Simulation summary

Compound  Space group  Case  Method  Remark  Result  expt.
TaV2 Laves phase  #227  +3.6% biaxial strain in the (001) plane  r²SCAN  -  DOS within ~0.2 eV of EF 1.117 states/eV per atom; strain energy per atom 22.18 meV atom⁻¹; ⟨σ∥⟩ (tension positive) 7.402 GPa  -
Pt2Sn  P63/mmc  at 20 GPa  r²SCAN  -  DOS within ~0.2 eV of EF 0.365 states/eV per atom  -
CeIr5  #191  -  LAK  -  DOS within ~0.2 eV of EF 1.131 states/eV per atom  -
ferrous chloride (FeCl2)  #166  -  r2SCAN+rVV10  -  DOS within ~0.2 eV of EF 0.723 states/eV per atom; ⟨vF⟩ 1.638 10⁵ m/s; spin polarisation of the electronic states near the Fermi level -100 %; largest local spin magnetic moment μ_spin 3.610 μB  ordered moment 4.2 μB (for Fe, 4.2 K)
BaCuNiAs2  I-4m2  -  PBE  -  DOS within ~0.2 eV of EF 0.587 states/eV per atom  -
Ir2PdSi4Ti  #6  on the lattice of TiIr2NiSi4  PBEsol  -  DOS within ~0.2 eV of EF 0.402 states/eV per atom  -
WC-type tantalum nitride  -  +1.5% biaxial strain in the (0001) plane  PBEsol  -  DOS within ~0.2 eV of EF 0.038 states/eV per atom; strain energy per atom 11.94 meV atom⁻¹; ⟨σ∥⟩ (tension positive) 11.74 GPa  -
CdMnO2  #166  -  PBE  doubtful  DOS within ~0.2 eV of EF 0.167 states/eV per atom; spin polarisation of the electronic states near the Fermi level 84.50 %  -
iron diantimonide (FeSb2)  #58  on the lattice of RuSb2  PBEsol  -  DOS within ~0.2 eV of EF 0.935 states/eV per atom; spin polarisation of the electronic states near the Fermi level -62.60 %; largest local spin magnetic moment μ_spin 0.984 μB  -
Ru2Co2CuAl3  P2/m  -1.5% biaxial strain in the (001) plane  LDA  -  DOS within ~0.2 eV of EF 0.956 states/eV per atom  -
S2Se2VW  #156  +1% biaxial strain in the (0001) plane  PBE+rVV10L  -  DOS within ~0.2 eV of EF 0.253 states/eV per atom; spin polarisation of the electronic states near the Fermi level -49.96 %; largest local spin magnetic moment μ_spin 0.778 μB  -
HgN2Sn  #160  +2.4% uniaxial strain along [11-20]  revPBE  -  DOS within ~0.2 eV of EF 0.237 states/eV per atom; ⟨vF⟩ 1.826 10⁵ m/s; strain energy per atom 1.644 meV atom⁻¹; axial stress under uniaxial loading (tensile positive) 1.370 GPa  -
B2 ScPt  Pm-3m  -  PW91  -  DOS within ~0.2 eV of EF 0.634 states/eV per atom; ⟨vF⟩ 6.808 10⁵ m/s  -
Co2Ge4NiPd  #6  +1.5% biaxial strain in the (001) plane, other dimensions held  PBE  -  DOS within ~0.2 eV of EF 0.460 states/eV per atom; strain energy per atom 6.261 meV atom⁻¹; ⟨σ∥⟩ (tension positive) 4.559 GPa  -
CrS4V  #187  +1.5% biaxial strain in the (0001) plane  rev-vdW-DF2  -  DOS within ~0.2 eV of EF 0.403 states/eV per atom; spin polarisation of the electronic states near the Fermi level -26.68 %; largest local spin magnetic moment μ_spin 0.572 μB  -
N5Nb2Ti3  #166  +2.4% shear strain between [11-20] and [0001]  LDA  -  DOS within ~0.2 eV of EF 0.414 states/eV per atom; strain energy per atom 4.208 meV atom⁻¹; shear stress component 5.827 GPa  -
AgAl3  #139  -  PBEsol  -  DOS within ~0.2 eV of EF 0.329 states/eV per atom; ⟨vF⟩ 13.33 10⁵ m/s; direction-averaged Drude plasma frequency 10.14 eV; in-plane Drude plasma frequency 10.28 eV; free-carrier plasma energy in the c direction 9.857 eV; directionally averaged resistivity–mean free path product 6.740 10⁻¹⁶ Ω m²  -
germanium carbide (GeC)  #194  -  r2SCAN+D3(BJ)  -  DOS within ~0.2 eV of EF 0.220 states/eV per atom; ⟨vF⟩ 6.733 10⁵ m/s; energy relative to the Imm2 phase 543.0 meV atom⁻¹  -
In2KP2Y  #25  at 3 GPa  PBE  -  DOS within ~0.2 eV of EF 0.331 states/eV per atom  -
CPb2Si  #25  -3.6% uniaxial strain along [001]  rev-vdW-DF2  -  DOS within ~0.2 eV of EF 0.352 states/eV per atom; ⟨vF⟩ 8.911 10⁵ m/s; axial stress under uniaxial loading (tensile positive) -1.588 GPa  -
C3GeSn4  #156  +0.75% biaxial strain in the (11-20) plane  r²SCAN  -  DOS within ~0.2 eV of EF 0.255 states/eV per atom  -
CoPtSi  #216  -  r²SCAN  -  DOS within ~0.2 eV of EF 0.438 states/eV per atom; ⟨vF⟩ 6.623 10⁵ m/s  -
Pt3Se2Te4  Cm  -  LDA  -  DOS within ~0.2 eV of EF 0.357 states/eV per atom  -
AuBiHg2  #216  -  r²SCAN  -  DOS within ~0.2 eV of EF 0.521 states/eV per atom; ⟨vF⟩ 8.139 10⁵ m/s  -